DFT results

Ti₄B₂PSe in P-6m2
functional: r2SCAN
ab-plane electron-phonon resistivity at 300 K: 29.93 μΩ cm
phonon-induced electrical resistivity in the c direction at 300 K: 77.10 μΩ cm
λep: 0.489
electron mean free path at 300 K: 4.246 nm

ordered In₀.₈Ga₀.₂Sb in I-4
functional: LDA
remark: doubtful: it includes the strain energy of another functional's geometry
E_form: -0.08 eV per atom

PtSnHfSe₅S in P1
functional: vdW-DF-cx
remark: doubtful
orientationally averaged effective hole mass (harmonic average): 0.871 mₑ

ZnTi₄ in I4/mmm, under biaxial strain of +2.4% in the (100) plane, other dimensions fixed
functional: HSE06
theoretical energy gap: 0.00 eV